According to B3LYP-D4/C-PCM, the first transition state in the aqueous cleavage of the Si-Si bond of SiH(OH)2-SiH3 (a cluster model of silicon) by water (helped by NH3) (3 further explicit waters, etchant at 1 mol/L, associative path; at this point: Si-O forms) has a Si-Si distance (bond to the leaving group) of 2.342 Å, a magnitude of the imaginary frequency of 69 cm-1, a Si-O distance (forming bond) of 2.410 Å and an angle between the forming bond and the bond to the leaving group of 77 degrees.
According to r2SCAN ΔSCF on r2SCAN+rVV10 geometries, an F atom (in F4W; bonded to W; one of 2 alike) of the adsorbed product of the step WF5* → WF4* + F* (earlier: WF6 dissociates at its bond to F) on bare (-111) surface of monoclinic ZrO₂ (areal coverage of 0.75 per square nanometer) (remark: its lab check passed, but had no case like this; the product may have lower forms) has a core-level F 1s binding energy (from the vacuum level of the adsorbate-free surface, calibrated to one measured line) of 690.64 eV.
At the r2SCAN on HSE06 geometries level, substitutional N on the O site adjacent to substitutional Ti on the Hf site (N_{O}–Ti_{Hf}) in m-HfO₂ (S = 1/2 center of charge 0 and roughly C1 symmetry, on the O site coordinated by 3 Hf at 2.08 Å on average) (remark: this charge is never the stable one) shows a net spin on all the Hf atoms of 0.00 electrons, a net spin on all the N atoms of 0.83 electrons, a net spin on all the O atoms of 0.20 electrons and a net spin on all the Ti atoms of -0.03 electrons.
At the r2SCAN+rVV10 level, the etch step *Ga + *NH2 + HCl(g) + H2O(g) → *Ga-Cl + H2O(g) + NH3(g) (HCl turning NH2 into NH3, with H2O as the proton's relay) on GaN(10-10), with one NH2 on each top Ga and one H on each top N (0.99 nm² cell) (remark: the saddle covers only a later part of the step) shows a change in the cell's outward dipole (at the transition state, from the surface before the step) of -0.08 e Å.
At the HSE06-D3(BJ)//r2SCAN+rVV10 level, the reaction NiCl2* + NH3(g) → NiCl2(NH3)* at a top Ni atom (originally bonded to 5 O) on bare NiO(100) surface (lateral cell area of 1.38 nm²) (remark: not checked against measurements) shows a reaction energy of the ligand's uptake of -0.99 eV.
At the rev-vdW-DF2 level, the band of the rock of CH3 bonded to Si (mixed with the Si-C stretch of CH3 bonded to Si; antisymmetric Si-C stretch of CH3 bonded to Si; the 4th highest in wavenumber of 4 such; 2 modes per cell) at the reacting site after the step SiMe3Cl → SiMe3* + Cl* on bare α-Al2O3(0001) (1.4 nm² cell) (remark: such values missed their lab check in r2SCAN+rVV10; other bonds also changed, which the equation doesn't show; the product may have lower forms) shows a harmonic wavenumber (intensity-weighted mean) of 659 cm-1.
According to PBEsol + non-self-consistent spin-orbit coupling on rescaled r2SCAN geometries, a freestanding 1.19 nm (111) film of cubic Au (Fm-3m, #225) (slab of 5 atomic layers, ordered Cl adlayer (6.8 atoms/nm²) on the top surface, 300 K, transport along [1-21]) (remark: not checked against measurements; the adsorbed atoms are so close that they probably repel and overlap) has a ballistic conductance per width (Fermi level shifted by -0.2 eV) of 11.1 G₀/nm, a ballistic conductance per width (Fermi level shifted by -0.1 eV) of 11.1 G₀/nm, a ballistic conductance per width (Fermi level shifted by +0.1 eV) of 11.2 G₀/nm and a ballistic conductance per width (Fermi level shifted by +0.2 eV) of 11.2 G₀/nm.
According to HISS, a nitrogen dangling bond with three Ga neighbours plus an added F atom, near the interface of a HfO₂ on GaN(0001) stack (1.2 Å deep in GaN, interface 2, N-face (000-1) GaN/HfO₂) (remark: one site in one model; shallow levels aren't counted; a lower structure may be missing; the passivant also bonds to other atoms; the passivant doesn't stay bonded at the defect; the defect moves or rebonds away from this site; its depth differs with its charge) has a stable charge with the Fermi level at the VBM of GaN of 0.00 e and a stable charge with the Fermi level at the CBM of GaN of -2 e.
At the LAK on r2SCAN geometries level, an O atom (bonded to 2 In and 1 Ga; to 3 In and 1 Ga without the defect; 3.85 Å from the defect) at interstitial H (charge -1; as H on metal; nearest metals Ga at 1.6 Å, In at 2.0 Å, Ga at 2.7 Å, In at 2.7 Å and Ga at 3.3 Å) in non-crystalline In-Ga oxide of metal composition In:Ga = 1:1 (remark: such values missed their lab check; a learned potential made the glass; usually not the lowest form at this charge) shows a quadrupole coupling C_Q of ¹⁷O of 4.34 MHz.
According to harmonic transition-state theory on optB88-vdW//rev-vdW-DF2, the reaction Ti(N(CH3)2)3(Cp)* → Ti(cyclo[CCHCHCHCH])(N(CH3)2)3* + H* on Si-terminated C54-TiSi2(111) precovered with 8.8 Si per nm² (simulation cell of 1.82 nm² in the surface plane) (remark: the same calculation in rev-vdW-DF2 missed its lab check on clean surfaces' barriers; the search may have missed a lower arrangement of the layer; the barrier may be too low, as DFT didn't follow the whole path; may be too fast, as any rise to the separated fragments isn't counted) has a log10 of the forward rate constant in s⁻¹ (200 °C) of 2.2, a log10 of the forward rate constant in s⁻¹ (300 °C) of 4.1, a log10 of the forward rate constant in s⁻¹ (400 °C) of 5.4 and a log10 of the reaction probability per collision from the gas (300 °C) of -3.4.
At the RPBE//rev-vdW-DF2 level, NH₃ adsorbed on Mo(110) with a precoverage of 3.6 PF₃ nm⁻² (simulation cell of 1.12 nm² in the surface plane) (remark: the same calculation in rev-vdW-DF2 missed its lab check on clean surfaces) shows an adsorption energy (negative if bound) of -0.85 eV and a change in adsorption energy from the clean surface (positive if weaker) of -0.19 eV.
At the r2SCAN+rVV10 level, the reaction Ga(CH3)3(g) → Ga(CH3)2* + CH3* (dissociative adsorption; Ga(CH3)2 goes to the N atom and CH3 to the Ga atom) at two bonded surface atoms (bare Ga and bare N) on adsorbate-free GaN(10-10) with one Al incorporated in the top layer at the closest like site not bonded to the reaction center (1.32 nm² slab cell) shows a length of the new Ga-N bond in the product of 1.91 Å and a length of the new C-Ga bond in the product of 1.97 Å.